DFT results

[Ba(H$_3$SiO$_4$)(H$_2$O)$_7$]+ in aqueous media, dodecahedral, singlet, ligand bound by 1 OH, protonated at O ×2 and coordinated O; ligand, in any protonation state: silicate | ωB97M-V/SMD//B3LYP-D4 with no outer waters | IAO-derived charge on the barium atom: 1.84 e | Σq_IAO over the H$_3$SiO$_4$ ligand: -0.75 e | mean net charge per inner-sphere water molecule in the intrinsic atomic orbital basis: -0.01 e | IAO partial charge of the most positively charged hydrogen atom: 0.424 e